First-principles data

According to r²SCAN ΔSCF on r²SCAN+rVV10 geometries, a surface Mo atom (bonded to 10 Mo, and to Cl of the adsorbate; level with the adsorbate-free surface's top heavy atom; one of 3 alike) beside reacted HCl (split into Cl (on Mo) and H (on Mo)) on pristine molybdenum (110) substrate (areal coverage of 0.89 per square nanometer) (remark: other products may be lower) has a core-level Mo 3d5/2 binding energy (from the Fermi level, calibrated to one measured line) of 227.74 eV, a core-level Mo 3d5/2 binding-energy shift (relative to the substrate's own line) of -0.15 eV, an initial-state part of the Mo 3d5/2 shift (relative to the substrate's own line) of 0.01 eV and a final-state (screening) part of the Mo 3d5/2 shift (relative to the substrate's own line) of -0.16 eV. According to transition-state theory on rev-vdW-DF2//r²SCAN+rVV10, the reaction C5H13O3Si* + H* → C5H14O3Si at a full inhibitor layer of trimethoxy(propyl)silane (bound by Si(nPr)(OMe)3 + H* → SiC5H13O2* + CH4O; 1.8 per nm²) on O-terminated TiN(111) with 1 ML O on the sites of the next N layer and H on 1/3 of the O atoms (supercell area of 1.62 nm²) (remark: r2SCAN+rVV10 missed its lab check on layers' densities and losses; with estimated vibrations) has a log10 of the rate constant of the forward reaction in s⁻¹ (250 °C) of -2.6. According to HSE06 ΔSCF on r²SCAN geometries, a Zn atom (neighbours O at 1.94, 1.95, 2.03 and 2.09 Å; nearest metal Zn at 2.67 Å) in amorphous InGaZnO4 (cooled at 3 K/ps) (defect-free, quenched sample 4) (remark: not checked against measurements; a learned potential made the glass) has a core-level Zn 2p binding-energy shift (relative to its element's mean in the defect-free film) of 0.26 eV. According to rev-vdW-DF2//r²SCAN+rVV10, the reaction SiH2* → SiH* + H* (decomposition of an adsorbed fragment; the group's H moves to a surface Si atom that is two bonds from its site) bridging the two atoms of one dimer (Si and Si) on otherwise clean 2×1-reconstructed Si(001) with one C atom at the closest like top site that shares no bond with the site (surface supercell of 2.36 nm²) (remark: not checked against measurements) has a reaction energy (to the product, at the best site found) of -0.34 eV. At the harmonic transition-state theory on r²SCAN+rVV10//rev-vdW-DF2 level, H loss from COOH* to give CO2* and H* on Si-terminated C49-TiSi2(021) (a axis shortest, b axis longest) (remark: the same calculation in rev-vdW-DF2 missed its lab check on barriers) shows a log10 of the forward rate constant in s⁻¹ (200 °C) of 5.6, a log10 of the forward rate constant in s⁻¹ (300 °C) of 6.8, a log10 of the forward rate constant in s⁻¹ (400 °C) of 7.6 and a log10 of the backward rate constant in s⁻¹ (300 °C, per site at unit coverages) of 4.5. According to rev-vdW-DF2, SiCl3I bound to the Si-terminated (210) face of TiSi (unit cell with b < c < a) (remark: this method missed its lab check on binding energies) has a harmonic free energy of adsorption at 10 Pa (200 °C) of 0.43 eV, a harmonic free energy of adsorption at 10 Pa (300 °C) of 0.68 eV and a harmonic free energy of adsorption at 10 Pa (400 °C) of 0.93 eV. At the detailed balance with unit sticking on optB88-vdW//rev-vdW-DF2 level, cyclo[C(CH2CH3)CH2CH2CH2CH] adsorbed on Ni-terminated δ-Ni2Si(100) (axes b < a < c) (remark: the same calculation in rev-vdW-DF2 missed its lab check on binding energies) shows a log10 of the desorption rate constant in s⁻¹ (200 °C) of 1.2, a log10 of the desorption rate constant in s⁻¹ (300 °C) of 4.2 and a log10 of the desorption rate constant in s⁻¹ (400 °C) of 6.2. At the PBE0-D3(BJ)//ωB97X-D3(BJ) level, gaseous MoCl4(OEt) (name: tetrachloro(ethoxo)molybdenum) (remark: not checked against measurements) shows a vertical ionization energy of 8.77 eV, a vertical electron affinity of 3.00 eV, an adiabatic electron affinity of 3.52 eV and an anion vertical detachment energy of 3.81 eV. According to r2SCAN, the O-site N dopant in amorphous InGaZnO (In/Ga/Zn = 2/1/3) (O site, d(O–Zn) = 1.98, 2.02 Å and d(O–In) = 2.07, 2.23 Å in the defect-free cell, E_F = E_CBM, chemical potentials from ½N2 and ½O2) (remark: a learned potential made the glass; not checked against measurements, and a related check on crystals missed; a single hole may be bound too weakly; one site in one model) has a formation energy (charge 0) of 4.84 eV. According to optB88-vdW//rev-vdW-DF2, H2 adsorbed on Si-terminated ZrSi2(021) (axes c < a < b) (remark: the same calculation in rev-vdW-DF2 missed its lab check) has an adsorption energy (negative if bound) of -0.11 eV. According to transition-state theory on rev-vdW-DF2//r²SCAN+rVV10, MoO2Cl2 adsorbed on a full inhibitor layer of butylphosphonic acid (bound by BuPO3H2 → PC4H10O3* + ½ H2; 5.7 per nm²) on clean (0001) surface of ruthenium (supercell area of 1.57 nm²) (remark: not checked against measurements; the adsorbed precursor is ionized, so this holds only at about one per cell; the reference layer relaxed to a lower form; with estimated vibrations) has a Arrhenius activation energy of molecular desorption (400 °C) of 0.71 eV, a log10 of the rate constant of molecular desorption in s⁻¹ (250 °C) of 9.5, a log10 of the rate constant of molecular desorption in s⁻¹ (400 °C) of 11.1 and a log10 of the rate constant of molecular desorption in s⁻¹ (550 °C) of 12.1. At the r²SCAN+rVV10 level, an O atom (in C2F3O2; bonded to C; accepting an H bond from O) of the adsorbed product of the step OH* + CF3COOH → O2CCF3* + H2O on amorphous SiO2 with 4.1 OH per nm² (coverage 0.69 per nm²) (remark: one small patch, and a learned potential made the glass; the surface is metastable, as it has a lower form; the product may have lower forms) shows a bond length O-C of 1.20 Å, a hydrogen-bond length from H to its acceptor (accepted from O) of 1.80 Å and a height above the adsorbate-free surface's top heavy atom of -0.3 Å. At the HSE06//r²SCAN+rVV10 level, the removal of one surface atom as AsCl3(g) on GaAs (110) surface, bare before adsorption, with 8.9 × 10¹⁴ Cl atoms/cm² adsorbed (cell area 1.35 nm²) (remark: not checked against measurements; a rebuilt layer, which a real surface needn't reach; an upper bound) shows a removal energy (at the easiest site found, with any ligands taken from the surface) of 3.09 eV. According to r²SCAN+rVV10//rev-vdW-DF2, HCOO/Co(0001) (A = 0.85 nm²) (remark: not checked against measurements) has a mean formation energy per adsorbate (8.2 per nm², against H2O(g), CH4(g) and H2(g)) of 1.23 eV, a mean formation energy per adsorbate (9.4 per nm², against H2O(g), CH4(g) and H2(g)) of 1.44 eV and a mean formation energy per adsorbate (10.6 per nm², against H2O(g), CH4(g) and H2(g)) of 1.67 eV. According to B3LYP-D4/C-PCM, the first transition state in the aqueous cleavage of the Si-O bond of Si(CH=CH2)(OH)2-OSiH3 (a cluster model of a low-k film or a silane's monolayer) by acid hydrolysis with H3O⁺ (3 further explicit waters, etchant at 1 mol/L, associative path; at this point: Si-O forms and 2 H transfers) has a Si-O distance (bond to the leaving group) of 1.827 Å, a magnitude of the imaginary frequency of 475 cm-1, a Si-O distance (forming bond) of 1.963 Å and an angle between the forming bond and the bond to the leaving group of 176 degrees. According to scalar-relativistic MP2, a pair of neutral Se and Hf atoms in vacuum (lowest-energy electronic solution found, vs. two non-interacting atoms) (remark: not checked against measurements) has an interaction energy (0.35 Å apart) of 8433.7 eV, an interaction energy (0.6 Å apart) of 1529.6 eV, an interaction energy (0.7 Å apart) of 841.8 eV, an interaction energy (0.8 Å apart) of 494.7 eV and an interaction energy (0.9 Å apart) of 304.9 eV. According to LAK with a full core hole on r²SCAN geometries, an O atom (neighbours Ga at 1.88 Å (which has 3 O), Zn at 1.96 Å (4 O), In at 2.24 Å (5 O), Zn at 2.31 Å (4 O); 2.24 Å from the defect) at an O vacancy (charge 0; the missing O was bonded to 2 In, 1 Ga and 1 Zn; nearest metals Ga at 1.5 Å, In at 1.9 Å, Zn at 2.0 Å, In at 2.6 Å and Ga at 3.0 Å) in amorphous multicomponent oxide with In, Ga and Zn cations in a mole ratio of 3:1:2 (1 eV broadening, energies calibrated against the measured ZnO peak) (remark: not checked against measurements; a learned potential made the glass) has a peak cross-section of the O K-edge absorption (1st of 3 peaks) of 0.98 Mb, a peak cross-section of the O K-edge absorption (2nd of 3 peaks) of 0.97 Mb and a peak cross-section of the O K-edge absorption (3rd of 3 peaks) of 0.43 Mb. At the transition-state theory on HSE06-D3(BJ)//r²SCAN+rVV10 level, the reaction HfCl4 → HfCl3* + Cl* (dissociative adsorption) on unfunctionalized a-HfO2 (simulation cell of area 1.19 nm²) (remark: r2SCAN+rVV10 missed its lab check on barriers; a lower path may exist; one patch of a glass that a learned potential made) shows a log10 of the rate constant of crossing the barrier in s⁻¹ (from the adsorbed state, 100 °C) of 5.6, a log10 of the rate constant of crossing the barrier in s⁻¹ (from the adsorbed state, 200 °C) of 7.1, a log10 of the rate constant of crossing the barrier in s⁻¹ (from the adsorbed state, 300 °C) of 8.0 and a log10 of the rate constant of crossing the barrier in s⁻¹ (from the adsorbed state, 400 °C) of 8.7. At the ωB97M-V//ωB97X-D3(BJ) level, the gas-phase dissociation SiHMe2Cl → SiHMe2 + Cl (remark: not checked against measurements) shows a bond dissociation energy at 0 K of 5.03 eV. At the transition-state theory with Eckart tunneling on r²SCAN-D4//ωB97X-D3(BJ) level, the gas-phase reaction HN(CH3)2 + cyclo[NHSiH2NHSiH2] → CH3N(CH3)SiH2NHSiH2NH2 (second reactant: a molecular model of a silazane ring of two Si; surface modeled: silicon nitride) (remark: not checked against measurements; a structure keeps a stray imaginary mode) shows a log10 of the rate constant in cm³ molecule⁻¹ s⁻¹ (100 °C, high-pressure limit) of -18.2, a log10 of the rate constant in cm³ molecule⁻¹ s⁻¹ (200 °C, high-pressure limit) of -17.4, a log10 of the rate constant in cm³ molecule⁻¹ s⁻¹ (300 °C, high-pressure limit) of -16.9 and a log10 of the rate constant in cm³ molecule⁻¹ s⁻¹ (400 °C, high-pressure limit) of -16.5. According to ωB97M-V//ωB97X-D3(BJ), the gas-phase dissociation Co(CO)(NO)(NCMe)⁺ → Co(NO)(NCMe)⁺ (rearranged) + CO (NCMe: acetonitrile) (remark: not checked against measurements; far from the other functionals; spin-contaminated; a ground state's spin is unsure) has a dissociation energy at 0 K of 0.78 eV. According to optB88-vdW, L12 ScAl3 has a change in relaxed volume from rev-vdW-DF2's of 0.6 %. According to optB88-vdW//rev-vdW-DF2, Mo(PF3)6(g) + 2 SiH4(g) → MoSi2(s) + 6 PF3(g) + 4 H2(g) (remark: this method missed its lab check, putting depositions too far uphill) has an electronic reaction energy of 1.78 eV, a reaction free energy with each gas at 1 bar (200 °C) of -3.61 eV, a reaction free energy with each gas at 1 bar (300 °C) of -4.61 eV and a reaction free energy with each gas at 1 bar (400 °C) of -5.62 eV. At the HSE06 ΔSCF on r²SCAN+rVV10 geometries level, a surface Zr atom (bonded to 6 O, and to O of the adsorbate; 1.8 Å below the adsorbate-free surface's top heavy atom; one of 2 alike) beside reacted HCOOH (split into CHO2 (on Zr) and H (on O)) on hydroxylated monoclinic ZrO2(-111), with 4.5 bridging OH per nm² (coverage 0.75 per nm²) (remark: its lab check passed, but had no case like this; other products may be lower; less sure for a transition metal in a compound) shows a core-level Zr 3d5/2 binding-energy shift (relative to the substrate's own line) of 0.14 eV.